## zinc-blende Si₀.₅Ge₀.₅
HSEsol results
calculated smallest direct gap: 2.101 eV

## orthorhombic ordered In₀.₆Ga₀.₄P₀.₂As₀.₈ (Imm2, #44), +4.5% shear strain between [001] and [010]
DFT-PBE results
remark: doubtful: the gap is so narrow that the bands may be crossed or inverted
calculated smallest direct gap: 0.028 eV

## trigonal SnSi₂C₃ (P3m1, #156), -3% biaxial strain in the (0001) plane
PBEsol0 results
calculated smallest direct gap: 3.152 eV

## K2Te (Fm-3m)
DFT (LDA) results
calculated smallest direct gap: 1.952 eV

## rhombohedral KRbSn₂O₃ (R-3m, #166)
HSE06@PBE results
calculated smallest direct gap: 1.547 eV

## CdZnO2 (R3m)
mBJ results
calculated smallest direct gap: 1.694 eV

## Ba2SrTi3O9 (Cm)
DFT-r2SCAN results
calculated smallest direct gap: 2.801 eV

## pyrochlore lanthanum dititanate (Fd-3m, #227), +1% biaxial strain in the (110) plane
DFT-PBEsol results
calculated smallest direct gap: 2.822 eV
measured: unstrained La2Ti2O7 (P21): optical gap = 4.0 eV